Formula	Theory	Result
Sr₂ZnN₂(001) [I4/mmm] on top of MoS₂(0001) [R3m]	r2SCAN+rVV10	work of interfacial separation 0.727 J m⁻²; minimum interfacial distance 3.19 Å; interface dipole -2.93 eV
Im-3m K(110) on Pnnm PtGe2(110)	r2SCAN+rVV10	work of interfacial separation 1.03 J m⁻²; minimum interfacial distance 3.18 Å; Φ(K) − Φ(PtGe₂) -1.93 eV
Ba₂OTe(001) [P4/nmm] on top of TlCl(110) [Pm3̄m]	r2SCAN+rVV10	work of interfacial separation 0.465 J m⁻²; minimum interfacial distance 3.17 Å; interface dipole -0.754 eV
CdF₂(110) [Fm3̄m] on top of CuBSe₂(101) [I4̄2d]	r2SCAN+rVV10	work of interfacial separation 0.640 J m⁻²; minimum interfacial distance 2.02 Å; interface dipole -0.538 eV
Ta(100) [Im3̄m] on top of Pd₃B(110) [Pnma], coincidence cell 3	r2SCAN+rVV10	work of interfacial separation 4.91 J m⁻²; minimum interfacial distance 2.32 Å; Φ(Ta) − Φ(Pd₃B) -1.11 eV
P63/mmc WSe2(0001) on P-3m1 Tm2O2S(0001), fit 2	r2SCAN+rVV10	work of interfacial separation 0.365 J m⁻²; minimum interfacial distance 3.10 Å; interface dipole -0.0405 eV
MgCl₂(0001) [P3̄m1] on top of BN(100) [F4̄3m], coincidence cell 2	r2SCAN+rVV10	work of interfacial separation 0.262 J m⁻²; minimum interfacial distance 2.98 Å; interface dipole -0.181 eV
F-43m InSb(110) on Immm RbO(011)	r2SCAN+rVV10	work of interfacial separation 0.248 J m⁻²; minimum interfacial distance 3.73 Å; interface dipole 2.04 eV